Simulation summary

Al(CH3CH(CH2)CH3)(dmap) adsorbed on Al/Cu-terminated θ-CuAl2(101) (dmap: 1-dimethylamino-2-propoxide) was studied in rev-vdW-DF2, where its C-O bond length within the adsorbate equals 1.45 Å, its Al-N bond length within the adsorbate equals 2.10 Å and its longest C-N bond length within the adsorbate equals 1.49 Å.